monoclinic Bi₂Te₂O₅(TeO₃)₂, Fe incorporated on the Te sublattice (Fe(Te)), on the 4e position, fractional coordinates 0.04, 0.16, 0.25
functional: HSE
remark: further charges may be stable
(+4/+1) CTL above the VBM: 0.65 eV
(+4/+1) CTL below the CBM: 3.41 eV
(+1/0) CTL above the VBM: 0.67 eV
(+1/0) CTL below the CBM: 3.40 eV
(0/-1) CTL above the VBM: 0.93 eV
(0/-1) CTL below the CBM: 3.14 eV

Sr2VN3 (space group C2/c), Mo on V's site
functional: r²SCAN with HSE06 band edges
remark: further charges may be stable
N_unpaired (q = +1): 0.00
N_unpaired (q = 0): 1

YSc₅N₆(101̄) surface (space group C2/m), YSc₅N₆-terminated, with YSc₅N₆ beneath, from the bulk band edges
functional: HSE
conduction band minimum below the vacuum level: 3.01 eV

Mg₆Se₅S(131) surface (space group C2/m), Mg₆Se₅S-terminated, with Mg₆Se₅S beneath, from the bulk band edges
functional: r²SCAN
ionization potential (IP): 5.30 eV

CuNbO₃ (space group C2/m)
functional: r²SCAN
energy above the hull (EAH): 32 meV atom⁻¹
energy of cohesion: 5.91 eV/atom
mass per unit volume: 4.93 g/cm^3

Sc₃Mg₂In (space group P3̄m1), dilute Si dopant
functional: r²SCAN
remark: it replaces Mg
heat of solution ΔH_sol at the solubility limit: 0.74 eV
solute misfit volume: -13.7 Å³ per solute atom

BaAu₂SnS₄ (space group C222₁), S vacancy (V(S)), growth environment most conducive to this defect, lattice site 8c (0.21, 0.49, 0.32)
functional: r²SCAN+rVV10 with HSE06 band edges
remark: further charges may be stable
defect formation energy with EF halfway between the VBM and CBM: 1.36 eV

Cs2H2SiP4O14 (space group P-1), (100) surface, ending in HO2 over O, CsO3, Cs, 2 P, P, P and 4 O
functional: r²SCAN
energy of occupied surface states above the valence band maximum: 0.25 eV
azimuthally averaged tensile surface stress: 0.2 N/m

BaBiBS₄ (space group C2/m), Ho incorporated on the Bi sublattice (Ho(Bi)), Δμ at the growth limit of lowest defect ΔHf
functional: r²SCAN with HSE06 band edges
remark: further charges may be stable
defect formation energy with EF halfway between the VBM and CBM: 0.45 eV

(BaₓCa₁₋ₓ)₂CuO₃ (x = 0.9) (space group Immm), substitutionally disordered alloy
functional: r²SCAN
volume per atom: 16.6 Å^3/atom

beta-Ga₂O₃, Sn-Li pair (Sn(Ga)–Li(Ga))
functional: HSE
total magnetic moment in charge state +1: 2 μB
total magnetic moment in charge state 0: 1 μB
total magnetic moment in charge state -1: 0 μB

Ba₃Sn₂P₄(100) surface (space group P2₁/c), terminated by Ba (out of BaSn), with half a plane of P, half a plane of P, Sn, 2 Ba, Sn (out of BaSn) and P beneath, from the bulk band edges
functional: r²SCAN+rVV10
remark: The ionisation energy lies outside the usual range, so it may be wrong
ionization potential (IP): 1.67 eV

BiScS₃ (space group P2₁/m), S vacancy (V(S)), lattice site 2e (0.73, 0.25, 0.97), growth environment where the defect forms most readily
functional: r²SCAN+rVV10 with HSE06 band edges
remark: further charges may be stable
E_form at the VBM (q = +2): -0.56 eV
E_form at the VBM (q = +1): 0.23 eV
E_form at the VBM (q = 0): 0.80 eV

SrNi2Si (space group Pmmn), (011) surface, ending in Sr over Ni
functional: r²SCAN
surface energy: 1.32 J m⁻²

rock-salt CaO (space group Fm-3m), Na on Ca's site, in the growth that favours it most
functional: r²SCAN with HSE06 band edges
remark: further charges may be stable
defect formation energy with EF halfway between the VBM and CBM: -0.94 eV

ε-Fe₅Al₈, dilute Cu dopant
functional: r²SCAN
remark: it replaces Al; with a chemical potential of -0.25 eV for the replaced atom
heat of solution ΔH_sol from the pure element: -0.48 eV

Cu₁₀Te₄S₁₃ (space group Cm), H in an interstitial position (Hᵢ)
functional: r²SCAN with HSE06 band edges
N_unpaired (q = +1): 0.00
N_unpaired (q = 0): 1
N_unpaired (q = -1): 0.00

Pr(HPO₃)(H₂PO₂)·2H₂O(010) surface (space group P2₁2₁2₁), HO-terminated, with H beneath
functional: r²SCAN+rVV10
surface energy: 0.47 J m⁻²

Zr₂NbSe₆ (space group C2/m)
functional: r²SCAN+rVV10
enthalpy of formation: -1.32 eV/atom

La₂ZnTiO₆(001) surface (space group P2₁/c), terminated by half a plane of La₂O₂, with 2 O, ZnTi, 2 O, La₂O₂ and 2 O beneath, from the bulk band edges
functional: HSE
ionization potential (IP): 4.73 eV

SrCaMn2O6 (space group Pmc21), (010) surface, ending in 2 O over O, from the bulk band edges
functional: HSE
ionization potential (IP): 7.33 eV

LaPuO2Br2 (space group P4mm)
functional: r²SCAN+rVV10
theoretical band gap Eg: 0.24 eV

GaTi₂V₂Se₈(011) surface (space group Imm2), Ga-terminated, with Se beneath, from the bulk band edges
functional: HSE
ionization potential (IP): 5.91 eV

Sc₂(CN₂)₃ (space group R3̄c), Zn incorporated on the Sc sublattice (Zn(Sc))
functional: HSE
remark: further charges may be stable
(0/-1) CTL above the VBM: 0.69 eV
(0/-1) CTL below the CBM: 3.98 eV